{"compound": "MnNi6Rh5", "space_group": "Immm", "method": "DFT (r2SCAN)", "energy of formation [eV/atom]": -0.03}
{"compound": "YbHg2", "space_group": "P6/mmm", "method": "DFT (r2SCAN)", "energy of formation [eV/atom]": -0.52}
{"compound": "MnSb4O6Cl2", "space_group": "P2_12_12_1", "method": "r2SCAN+U", "energy of formation [eV/atom]": -1.55}
{"compound": "double perovskite Ba2ErSbO6", "method": "DFT (r2SCAN)", "energy of formation [eV/atom]": -2.98}
{"compound": "AgPaVS4", "space_group": "Imma", "method": "DFT (r2SCAN)", "energy of formation [eV/atom]": -1.34}
{"compound": "TlAgMgCl4", "space_group": "P21/m", "method": "r2SCAN+rVV10", "energy of formation [eV/atom]": -1.43}
{"compound": "C7H4Cl5FOTi", "space_group": "P2_1/c", "method": "r2SCAN+rVV10", "energy of formation [eV/atom]": -0.75}
{"compound": "CaPd2Au", "space_group": "R-3m", "method": "DFT (r2SCAN)", "energy of formation [eV/atom]": -0.64}
{"compound": "RbLiZrBr6", "space_group": "P-31c", "method": "r2SCAN+rVV10", "energy of formation [eV/atom]": -1.72}
{"compound": "Ba3ThS7", "space_group": "Imm2", "method": "r2SCAN+rVV10", "energy of formation [eV/atom]": -2.04}
{"compound": "Rb2MgUTe4", "space_group": "P2/m", "method": "r2SCAN+rVV10", "energy of formation [eV/atom]": -1.15}
{"compound": "Cr2CoRh9", "space_group": "P4/mmm", "method": "DFT (r2SCAN)", "energy of formation [eV/atom]": -0.10}
{"compound": "Sc2W4Ge3C3", "space_group": "C2/c", "method": "DFT (r2SCAN)", "energy of formation [eV/atom]": -0.28}
{"compound": "Ag3V4O12", "space_group": "P1", "method": "DFT (r2SCAN)", "energy of formation [eV/atom]": -1.89}
{"compound": "LaPd2Zn", "space_group": "Pnma", "method": "DFT (r2SCAN)", "energy of formation [eV/atom]": -0.77}
{"compound": "Hf2CuB2", "space_group": "Cmmm", "method": "DFT (r2SCAN)", "energy of formation [eV/atom]": -0.67}